Task: estimate the r2SCAN+U result for CuTiF6 (copper(II) hexafluorotitanate) (space group P-1, No. 2).
Answer: electrons per atom (filled shells, Cu 3d) 9.0, band centre from the valence band top (filled shells, Cu 3d) -2.82 eV, electrons per atom (filled shells, Ti 3d) 1.7, band centre from the valence band top (filled shells, Ti 3d) -3.94 eV, electrons per atom (filled shells, F 2p) 5.6 and band centre from the valence band top (filled shells, F 2p) -2.91 eV